Simulation summary

- BBr2* → BBr* + Br* on W(110): rev-vdW-DF2 breaking B-Br bond distance at the TS 2.24 Å, ν‡ (magnitude of the imaginary frequency, fixed slab) 41 cm⁻¹, net atomic Bader charges summed over the adsorbate in the transition state -0.91 e, E_ZPE(TS) − E_ZPE(IS) -0.01 eV